| formula | space group | theory | remark | mixing enthalpy with respect to Pnma SbSBr and Pnma BiSBr [meV atom⁻¹] |
|---|---|---|---|---|
| Bi₃SbS₄Br₄ | Pm, no. 6 | PBE+D4 | doubtful: it includes the strain energy of another functional's geometry | 0.74 |
| BiSbS₂Br₂ | Pmn2₁, no. 31 | PBE+D3 | doubtful: it includes the strain energy of another functional's geometry | -1.048 |